Simulation summary

Crystal, Symmetry, System, Functional, Theoretical energy gap [eV]
(110)-oriented MgInBi surface, "F4̄3m, no. 216", 5.0 Å thin film, HSEsol, 0.15